compound, symmetry, theory, total magnetic moment per atom [Bohr magnetons per atom]
tetragonal Be2CdMgTe4, I-42m, r2SCAN+rVV10, 0.0
hexagonal Ba3NaRh, P6_3/mmc, r2SCAN+rVV10, 0.0